Simulation summary

Calculations on Al2Zn6MgLi3 [R3m] with MACE-MPA-0 (machine-learned potential) yield a transverse speed of sound in a polycrystal of 2.752 km/s and an elastic Debye temperature of 356.5 K.
Calculations on Zr3TeSe2 [R32] with DFT-PBEsol yield a transverse speed of sound in a polycrystal of 3.102 km/s and an elastic Debye temperature of 373.0 K.
With DFT-PBEsol, we obtain for ZnCdP4 [Pc] a transverse speed of sound in a polycrystal of 3.005 km/s and an elastic Debye temperature of 361.3 K.
With PET-OMat-S (machine-learned potential), we obtain for PtNi2B3 [C2/m] a transverse speed of sound in a polycrystal of 2.491 km/s and an elastic Debye temperature of 389.2 K.
Calculations on Sn5SiC6 [Cm] with PET-OMat-S (machine-learned potential) yield a transverse speed of sound in a polycrystal of 3.302 km/s and an elastic Debye temperature of 436.2 K.
Calculations on HfSn2SiO8 [Imm2] with DFT-PBEsol yield a transverse speed of sound in a polycrystal of 3.667 km/s and an elastic Debye temperature of 546.6 K.
With DFT-PBEsol, we obtain for InScY2N4 [Pmmm] a transverse speed of sound in a polycrystal of 4.387 km/s and an elastic Debye temperature of 612.3 K.
Calculations on GeSi4C5 [Imm2] with DFT-PBEsol yield a transverse speed of sound in a polycrystal of 6.836 km/s and an elastic Debye temperature of 1019 K.
Calculations on monoclinic NiP2 [C2/c] with DFT-r2SCAN yield a transverse speed of sound in a polycrystal of 4.098 km/s and an elastic Debye temperature of 553.0 K.
Calculations on Sr5BaSPo3Te2 [Cm] with DFT-PBEsol yield a transverse speed of sound in a polycrystal of 1.922 km/s and an elastic Debye temperature of 191.7 K.
Calculations on LuLa3N2Se2F2 [Cm] with PET-MAD-S 1.6 (machine-learned potential) yield a transverse speed of sound in a polycrystal of 2.269 km/s and an elastic Debye temperature of 271.8 K.
Calculations on NaKCs4At6 [C2/m] with PET-MAD-S 1.6 (machine-learned potential) (remark: doubtful: it relaxed to a cell whose proportions differ from the given one's by over 8%) yield a transverse speed of sound in a polycrystal of 0.953 km/s and an elastic Debye temperature of 82.97 K.
Calculations on YInSc3N5 [Imm2] with DFT-PBEsol yield a transverse speed of sound in a polycrystal of 4.809 km/s and an elastic Debye temperature of 690.9 K.
Calculations on Mg2BC2 [I4/mmm] with DFT-PBEsol yield a transverse speed of sound in a polycrystal of 4.356 km/s and an elastic Debye temperature of 644.1 K.
With PET-OMat-S (machine-learned potential), we obtain for In9ZrHf2 [Fmmm] a transverse speed of sound in a polycrystal of 1.997 km/s and an elastic Debye temperature of 233.5 K.
Calculations on SnIn7Au2 [P1] with PET-OMat-S (machine-learned potential) yield a transverse speed of sound in a polycrystal of 1.018 km/s and an elastic Debye temperature of 116.0 K.
With DFT-PBEsol, we obtain for SrPbSn2O6 [R3] a transverse speed of sound in a polycrystal of 2.376 km/s and an elastic Debye temperature of 321.9 K.
With DFT-r2SCAN, we obtain for B5N4P [I-4] a transverse speed of sound in a polycrystal of 9.497 km/s and an elastic Debye temperature of 1621 K.
Calculations on TiHfMg2O6 [R3] with DFT-PBEsol yield a transverse speed of sound in a polycrystal of 3.779 km/s and an elastic Debye temperature of 567.2 K.
Calculations on GaTlCu2Se4 [I-4] with DFT-r2SCAN yield a transverse speed of sound in a polycrystal of 1.980 km/s and an elastic Debye temperature of 229.8 K.
With DFT (LDA), we obtain for PdTa3 [Cmmm] a transverse speed of sound in a polycrystal of 2.048 km/s and an elastic Debye temperature of 270.6 K.
With DFT-PBEsol, we obtain for Ga2Sc4Ca4O13 [I-42m] a transverse speed of sound in a polycrystal of 2.706 km/s and an elastic Debye temperature of 353.9 K.
Calculations on CaSr2BaO4 [Cmmm] with DFT-PBEsol yield a transverse speed of sound in a polycrystal of 3.242 km/s and an elastic Debye temperature of 418.2 K.
Calculations on InAgSc [Amm2] with DFT-PBEsol yield a transverse speed of sound in a polycrystal of 2.365 km/s and an elastic Debye temperature of 288.6 K.
Calculations on Be4Si3CN8 [C2] with DFT-PBEsol yield a transverse speed of sound in a polycrystal of 7.024 km/s and an elastic Debye temperature of 1155 K.
Calculations on PbSn3Co2 [Fmm2] with DFT-PBEsol yield a transverse speed of sound in a polycrystal of 2.283 km/s and an elastic Debye temperature of 287.5 K.
Calculations on Zn3MgSeS2Te [Amm2] with PET-MAD-S 1.6 (machine-learned potential) yield a transverse speed of sound in a polycrystal of 2.450 km/s and an elastic Debye temperature of 285.4 K.
With DFT-PBEsol, we obtain for AgAuSn [R-3m] a transverse speed of sound in a polycrystal of 1.300 km/s and an elastic Debye temperature of 158.6 K.
Calculations on Cd3HgSSeTe2 [Cm] with DFT-PBEsol yield a transverse speed of sound in a polycrystal of 1.503 km/s and an elastic Debye temperature of 161.8 K.
Calculations on CdZnSb4 [Pc] with PET-OMat-S (machine-learned potential) yield a transverse speed of sound in a polycrystal of 1.750 km/s and an elastic Debye temperature of 177.8 K.
Calculations on InFe5 [P-3m1] with DFT-PBEsol yield a transverse speed of sound in a polycrystal of 2.756 km/s and an elastic Debye temperature of 396.2 K.
Calculations on K3RbCl4F4 [Amm2] with PET-MAD-S 1.6 (machine-learned potential) yield a transverse speed of sound in a polycrystal of 1.873 km/s and an elastic Debye temperature of 221.1 K.